Simulation summary

2H-AlN, Ge incorporated on the Al sublattice, charge +1, no free-carrier scattering, averaged over directions / HSE06 (partly with r2SCAN force constants) + T-matrix and Boltzmann transport (remark: the same calculation in r2SCAN missed its lab check on dopants that give free carriers; the defect's scattering is probably a little low) / lattice thermal conductivity at 300 K for a defect concentration of 1 × 10¹⁷ cm⁻³: 340 W/m-K / lattice thermal conductivity (LTC) with 1 × 10^18 defects/cm^3 at T = 300 K: 336 W/m-K / phononic thermal conductivity at 300 K with 1 × 10¹⁹ defects per cubic centimetre: 303 W/m-K / lattice thermal conductivity at 300 K for a defect concentration of 1 × 10²⁰ cm⁻³: 190 W/m-K / lattice thermal conductivity at 300 K for a defect concentration of 1 × 10²¹ cm⁻³: 71.3 W/m-K
4H-SiC in P63mc, Fe on C's site, 4H polytype, quasi-cubic (k) C site, charge +2, 2 unpaired electrons, Fe relaxed off the site, no free-carrier scattering, 1e20 defects/cm³, averaged over directions / HSE06 (partly with r2SCAN force constants) + T-matrix and Boltzmann transport (remark: the same calculation in r2SCAN missed its lab check on dopants that give free carriers; leaves out scattering by the defect's spin or reorientation; may not be converged in the phonon mesh; from a small supercell, whose images affect the defect strongly) / lattice thermal conductivity at 300 K with defect scattering from the mass difference only: 252 W/m-K
wurtzite GaN, Ni interstitial defect, charge +2, 2 unpaired electrons, no free-carrier scattering, 1e20 defects/cm³, averaged over directions / r2SCAN + T-matrix and Boltzmann transport (remark: this method missed its lab check on dopants that give free carriers; the defect's scattering is probably a little low; leaves out scattering by the defect's spin or reorientation) / lattice thermal conductivity (T = 300 K, boundary mean free path Λb = 20 nm): 14.7 W/m-K / lattice thermal conductivity (T = 300 K, boundary mean free path Λb = 100 nm): 30.6 W/m-K / lattice thermal conductivity (T = 300 K, boundary mean free path Λb = 1000 nm): 61.5 W/m-K
zinc-blende GeSi in F-43m, Zr on Si's site, ordered model, neutral, Zr relaxed off the site, 1e20 defects/cm³ / PBEsol (partly with r2SCAN force constants) + T-matrix and Boltzmann transport (remark: the same calculation in r2SCAN missed its lab check; from a small supercell, whose images affect the defect strongly; the real, disordered material conducts heat much less well) / lattice thermal conductivity at 300 K with defect scattering from the mass difference only: 66.4 W/m-K / LTC at 300 K with the defect modelled solely by changes in interatomic force constants: 36.4 W/m-K
beta-Ga2O3 in C2/m, C on O's site, threefold (two tetrahedral Ga neighbors) O site, neutral, C relaxed off the site, averaged over directions / PBEsol (partly with r2SCAN force constants) + T-matrix and Boltzmann transport (remark: the same calculation in r2SCAN missed its lab check) / lattice thermal conductivity at 300 K for a defect concentration of 1 × 10¹⁷ cm⁻³: 17.0 W/m-K / lattice thermal conductivity (LTC) with 1 × 10^18 defects/cm^3 at T = 300 K: 16.9 W/m-K / phononic thermal conductivity at 300 K with 1 × 10¹⁹ defects per cubic centimetre: 16.7 W/m-K / lattice thermal conductivity at 300 K for a defect concentration of 1 × 10²⁰ cm⁻³: 15.0 W/m-K / lattice thermal conductivity at 300 K for a defect concentration of 1 × 10²¹ cm⁻³: 9.87 W/m-K
corundum (Al2O3), P incorporated on the O sublattice, charge -1, no free-carrier scattering, 1e20 defects/cm³, averaged over directions / r2SCAN + T-matrix and Boltzmann transport (remark: this method missed its lab check on dopants that give free carriers) / lattice thermal conductivity at 300 K with defect scattering from the mass difference only: 38.4 W/m-K
BN in F-43m, Be incorporated on the B sublattice, charge -1, no free-carrier scattering, 1e20 defects/cm³ / r2SCAN + T-matrix and Boltzmann transport (remark: this method missed its lab check on dopants that give free carriers) / lattice thermal conductivity at 300 K with defect scattering from the mass difference only: 809 W/m-K
beta-N4Si3, Y incorporated on the Si sublattice, charge -1, no free-carrier scattering, averaged over directions / PBEsol (partly with r2SCAN force constants) + T-matrix and Boltzmann transport (remark: the same calculation in r2SCAN missed its lab check on dopants that give free carriers; the defect's scattering is probably a little low; rough, as it's largely extrapolated to long waves; this method makes the pure crystal's conductivity far too high) / lattice thermal conductivity at 300 K for a defect concentration of 1 × 10²¹ cm⁻³: 15.4 W/m-K